[HSE06] extra O atom at an interstitial site near the amorphous Al2O3/amorphous In3GaZn2O8 interface, 2.6 Å from interface 2 on the a-In3GaZn2O8 side, q = +1: 1 O + 1 Zn neighbours, q = -2: 1 Ga + 1 In + 1 Zn neighbours (remark: one site in one model; the glass itself may hold the carrier; its depth differs with its charge; this method missed its lab check): transition level above valence band of amorphous In3GaZn2O8 (0/-2) = 1.36 eV, transition level below conduction band of amorphous In3GaZn2O8 (0/-2) = 0.91 eV, transition level above valence band of amorphous Al2O3 (0/-2) = 1.85 eV, transition level below conduction band of amorphous Al2O3 (0/-2) = 3.59 eV
[HSE06] C on O's site with added H near the interface of amorphous HfO2 on amorphous In3GaZn2O8, 2.5 Å into the amorphous In3GaZn2O8 from interface 1 (remark: one site in one model; one charge is only metastable; the glass itself may hold the carrier; the passivant doesn't stay bonded at the defect; includes a wider rearrangement of the stack; its depth differs with its charge; this method missed its lab check): transition level above valence band of amorphous In3GaZn2O8 (+5/+4) = 2.81 eV, transition level above valence band of amorphous In3GaZn2O8 (+5/+3) = 2.33 eV, transition level above valence band of amorphous In3GaZn2O8 (+3/-1) = 2.66 eV